Calculated properties

r2SCAN+rVV10 run on orthorhombic CsZnI3 (Cmc21) finished: volume per atom = 41.7 A^3/atom
r2SCAN run on Hf5Ru4Ir (P4/mmm) finished: real dielectric function ε1(633 nm) = 3.6, ε″(633 nm) = 20
r2SCAN+U run on triclinic Sr3YCr2O8 (P1) finished: stiffness matrix element C45 = 1.3 GPa, stiffness matrix element C46 = 0.9 GPa, stiffness matrix element C56 = 0.7 GPa
HSE06 run on RbSrPuBr6 (P-31c) finished: theoretical E_gap = 3.54 eV
r2SCAN run on Ta4IrC2 (Cmcm) finished: unscreened Drude plasma energy = 3.78 eV, smallest eigenvalue of the unscreened plasma frequency tensor = 2.85 eV, position of the lowest plasmon resonance = 22.49 eV, solar absorptance of an opaque sample = 41 %, luminous transmittance of a 10 nm thick film = 21 %, width of the energy range where the principal components of Re ε differ in sign = 0.00 eV
r2SCAN run on La12Ir6Sn (Im-3) finished: real dielectric function ε1(633 nm) = -2.6, ε″(633 nm) = 18
r2SCAN run on rhombohedral Hf2Mn3Co (R-3m) finished: net spin moment = 1.33 Bohr magnetons per atom
r2SCAN+rVV10 run on orthorhombic Ba2LaAlSe5 (Cmc21) finished: convex hull distance ΔE_hull = 26 meV per atom, cohesive energy per atom = 4.91 eV/atom, mass per unit volume = 5.08 g/cm^3
r2SCAN run on RhCu2Au (P4/mmm) finished: L* = 84, color coordinate a* = -1, colour coordinate b* = 4, C* = 4
r2SCAN + SOC run on cubic AlV4S8 (F-43m) finished: magnetic polarization J (spin only) = 0.26 T
r2SCAN run on tetragonal HfMnNiAl5 (I4mm) finished: volume per atom = 14.8 A^3/atom
r2SCAN run on rhombohedral La2Mg16Al (R3m) finished: bulk modulus K = 41 GPa
r2SCAN run on La2Al17 (R-3m) finished: volume per atom = 18.4 A^3/atom
r2SCAN run on orthorhombic Sr2NiCu3 (Fmmm) finished: width of the energy range where the principal components of Re ε differ in sign = 0.00 eV, average interband dielectric loss factor ε″ over the 800–2500 nm band = 19
r2SCAN run on monoclinic Pu3O5N (C2/c) finished: net spin moment = 1.22 Bohr magnetons per atom
r2SCAN shifted to the HSE06 gap run on hillite Ca2Zn(PO4)2·2H2O finished: long-wavelength limit of the optical refractive index n∞ = 1.66, ε∞ = 2.76, refractive index at 589 nm = 1.67, long-wavelength birefringence = 0.028, Δn at 589 nm = 0.029, Abbe number = 78